DFT results

Na2Si2O5 in the amorphous state, reaction Na-O + H2 → Na-H + H-O of one molecule with one Na-O bond, one typical bond of length 2.24 Å, attacked Na linked to 5 O, leaving O linked to 1 Si and 3 Na making 86°, 116° and 120° with the bond, molecule in place, unreacted by r2SCAN+rVV10 (remark: a learned potential made the glass; other bonds change too) -> distance from the attacked Na to the leaving O 2.18 Å, distance from the attacked Na to the molecule's attacking H 4.34 Å, distance from the molecule's attacking H to the transferred H 0.75 Å, distance from the leaving O to the transferred H 2.41 Å